First-principles data

Formula & Case & Functional & Remark & Oxygen-17 quadrupolar coupling C_Q [MHz] \\
\hline
InGaZnO4 (amorphous) & O atom (bonded to 3 In and 1 Ga; 2.94 Å from the defect) at interstitial H (charge -1; as a hydroxyl; nearest metals In at 2.4 Å, Zn at 2.5 Å, Ga at 2.6 Å, Zn at 2.9 Å and In at 3.0 Å) & LAK on r2SCAN geometries & such values missed their lab check; a learned potential made the glass; the structure isn't a minimum in HSE06; it may ionize in a larger cell; metals trap two of the electrons, and in HSE06 such forms are almost never as stable as charge +1 & 3.53 \\